Calculated properties

At the PBEsol+D3 level, InGa2P3 [I-4m2] (+2.4% biaxial strain in the (001) plane) shows a strain energy of 8.549 meV atom⁻¹ and a mean in-plane stress σ_∥ (positive = tensile) of 2.579 GPa.

According to SevenNet-l3i5 (machine-learned potential), Cu2SiS3 [Cmc21] (-3% biaxial strain in the (001) plane, other dimensions held) has a strain energy of 19.98 meV atom⁻¹ and a mean in-plane stress σ_∥ (positive = tensile) of -6.393 GPa.

At the PET-OMAD-S (machine-learned potential) level, Al1 C1 N1 Si1 [P3m1] (uniaxially strained by -2.4% along [11-20], zero transverse strain) shows a strain energy of 8.258 meV atom⁻¹ and a stress along the uniaxial loading direction (positive for tension) of -10.59 GPa.

According to rVV10, Al1 Si1 Te3 [C2/m] (+0.5% isotropic strain within the (001) plane) has a strain energy of 0.514 meV atom⁻¹ and a mean in-plane stress σ_∥ (positive = tensile) of 0.541 GPa.